Calculated properties

K2AlInSb2 (space group P21/m), 4 + 4 superlattice; hybrid DFT (HSE06); electron effective mass m*: 0.20 mₑ
YLuTa2S8 (space group P2/m), 1 + 1 superlattice; vdW-DF-cx (remark: doubtful: the gap is so narrow that the bands may be inverted); electron effective mass m*: 0.30 mₑ
LiLuPdGe (lithium lutetium palladium germanide) (space group F-43m); TASK; electron effective mass m*: 0.31 mₑ
chalcopyrite MgSiSb2; DFT (PBEsol) (remark: doubtful); electron effective mass m*: 0.37 mₑ
ordered Al2Se1.5S0.5Te (space group Cm); DFT (PBEsol); electron effective mass m*: 0.37 mₑ
CuAgP2N4 (space group I-4), (1+1) SL; DFT (PBEsol); electron effective mass m*: 0.43 mₑ
CsHTe (space group P21/m); DFT (r2SCAN) (remark: doubtful); electron effective mass m*: 0.69 mₑ
Ba2SrMgSe4 (barium strontium magnesium selenide) (space group P2/m); hybrid DFT (HSE06); electron effective mass m*: 0.42 mₑ
CaZnP (calcium zinc phosphide) (space group C2/m); SCAN; electron effective mass m*: 0.46 mₑ
InBr (space group Fm-3m); DFT (LDA); electron effective mass m*: 0.17 mₑ
MoWN4 (space group P-6m2), 1 + 1 superlattice; SCAN; electron effective mass m*: 0.70 mₑ
ordered NaCuBr0.5Cl0.5I (space group P3m1), (2+2) SL; hybrid DFT (HSE06); electron effective mass m*: 0.31 mₑ
CsRbAgCuTe2 (space group P3m1), (1+1) SL; DFT (PBEsol); electron effective mass m*: 0.07 mₑ
Rb2ZrI6 (rubidium zirconium iodide) (space group Fm-3m); DFT (PBEsol) (remark: doubtful); electron effective mass m*: 0.91 mₑ
LiCuSiS3 (space group P1), (2+2) SL; DFT (PBEsol); electron effective mass m*: 0.30 mₑ
LaYZn2As2O2 (space group P4mm), 1 + 1 superlattice; WC+SOC; electron effective mass m*: 0.24 mₑ
ordered Cs0.5K0.5BaSb (space group P-3m1), (1+1) SL; vdW-DF-C09; electron effective mass m*: 0.31 mₑ
ordered Si0.5Ge0.5O2 (space group I-4), (3+3) SL; hybrid DFT (HSE06); electron effective mass m*: 0.65 mₑ
delafossite AgAlO2 (space group R-3m); DFT (PBEsol); electron effective mass m*: 0.50 mₑ
ordered CaMg2Se1.5S1.5 (space group P2/m), (1+1) SL; hybrid DFT (HSE06) (remark: doubtful); electron effective mass m*: 0.42 mₑ
TlRbLi2TeSe (space group Pm), (2+2) SL; DFT (r2SCAN) (remark: doubtful); electron effective mass m*: 0.37 mₑ
ordered Mg0.75Zn0.25Se (space group P-43m); DFT (PBEsol); electron effective mass m*: 0.16 mₑ
RhSnS (rhodium tin sulfide) (space group P21/c); DFT (r2SCAN) (remark: doubtful: the gap is so narrow that the bands may be inverted); electron effective mass m*: 2.79 mₑ
Ba2GaNbO6 (barium gallium niobium oxide) (space group Fm-3m); hybrid DFT (HSE06) (remark: doubtful); electron effective mass m*: 1.59 mₑ
ZrSnSi2O8 (space group I-4), 1 + 1 superlattice; AM05; electron effective mass m*: 0.46 mₑ
BaMgBiH (space group P4/nmm); DFT (r2SCAN); electron effective mass m*: 0.34 mₑ
ordered In0.25Al0.5Ga0.25P0.5Sb0.5 (space group P1); DFT (PBEsol) (remark: doubtful); electron effective mass m*: 0.18 mₑ
SrCaMgH6 (strontium calcium magnesium hydride) (space group P-3m1), (2+2) SL; LMBJ; electron effective mass m*: 0.63 mₑ
LiLa2AuO2S2 (space group P-4m2); DFT (r2SCAN); electron effective mass m*: 0.38 mₑ
ordered PbSn2S2Te0.5Se0.5 (space group Cm), (1+1) SL; mBJ; electron effective mass m*: 0.35 mₑ
YBiIn2O6 (space group P-6m2), 2 + 2 superlattice; DFT (LDA); electron effective mass m*: 0.45 mₑ
ordered Cs0.5K0.5AuCl4 (space group C2), (1+1) SL; DFT (r2SCAN) (remark: doubtful); electron effective mass m*: 6.76 mₑ